Calculated properties

HfTiO4 (P21212); GGA-PBEsol; structural energy difference relative to the P4/nbm form 18.45 meV/atom
S₄TiZr (P4/nbm), initial Pban structure; PET-OMat-S (machine-learned potential); structural energy difference relative to the P4/nbm form 0.000 meV/atom
HZO (HfZrO₄) (Pban); RPBE; structural energy difference relative to the P4/nbm form -14.54 meV/atom